First-principles data

crystal	space group	functional	net spin moment [μB per atom]
delafossite LuAgO2	R-3m	r²SCAN+rVV10	0.0